DFT results

reaction Rh(acac)(cod)* + O* → Rh(cyclo[CH2CH2CHCHCH2CHCHCH])(acac)* + OH* on Rh(211), acac: acetylacetonate, cod: 1,5-cyclooctadiene / harmonic transition-state theory on RPBE//rev-vdW-DF2 (remark: the barrier may be far too high, as the path may not begin at the reactant's lowest pose) / log10(kf/s⁻¹) at 200 °C, per site at unit coverages -4.7 / log10(kf/s⁻¹) at 300 °C, per site at unit coverages -1.6 / log10(kf/s⁻¹) at 400 °C, per site at unit coverages 0.6
reaction Ir(EtCp)(cod)* → Ir(EtCp)* + cod* on Ir(111) precovered with 3.7 CO per nm², 1.61 nm² cell, cod: 1,5-cyclooctadiene / harmonic transition-state theory on RPBE//rev-vdW-DF2 (remark: the barrier may be too high, as the path starts above the reactants' lowest state; a lower path, on which other bonds change too, may exist; DFT didn't follow the whole path; may be too fast, as any rise to the separated fragments isn't counted; the reactant is unbound in this method, so this means little) / log10 of the forward rate constant in s⁻¹ at 200 °C -12.3 / log10 of the forward rate constant in s⁻¹ at 300 °C -7.8 / log10 of the forward rate constant in s⁻¹ at 400 °C -4.6
CH3OH* → CH3* + OH* on ruthenium(10-15) with a preadsorbed acac layer of 1.8 acac per nm², 1.69 nm² cell, acac: acetylacetonate / harmonic transition-state theory on rev-vdW-DF2 (remark: this method missed its lab check on clean surfaces' barriers; the barrier may be too high, as the path starts above the reactants' lowest state) / log10 of the forward rate constant in s⁻¹ at 200 °C -6.9 / log10 of the forward rate constant in s⁻¹ at 300 °C -3.4 / log10 of the forward rate constant in s⁻¹ at 400 °C -1.0 / log10 of the reverse reaction rate per site in s⁻¹ at unit coverages and 300 °C -13.6 / log10 of the probability of reaction per impinging gas molecule at 300 °C, provided the layer does not block it -7.6
reaction Mo(Cp)* + H* → Mo* + CpH* on Mo(110) / harmonic transition-state theory on rev-vdW-DF2 (remark: this method missed its lab check on barriers; an adsorbate's ring lies on the surface, and has nearly left its metal; the saddle is only one stage's, and another may be higher; the barrier may be far too high, as the path may not begin at the reactant's lowest pose; DFT didn't follow the whole path) / log10(kf/s⁻¹) at 200 °C, per site at unit coverages 2.1 / log10(kf/s⁻¹) at 300 °C, per site at unit coverages 3.9 / log10(kf/s⁻¹) at 400 °C, per site at unit coverages 5.2